{"formula": "AuRuMo", "sg": "I4mm, No. 107", "xc": "PET-OMAD-S (machine-learned potential)", "heat of formation [eV atom⁻¹]": 0.22}
{"formula": "B3 beryllium selenide", "case": "+2.4% (111) biaxial strain, out-of-plane dimension fixed", "xc": "GFN1-xTB (tight binding)", "lowest zone-center optical phonon frequency (negative if imaginary) [cm^-1]": 513.3}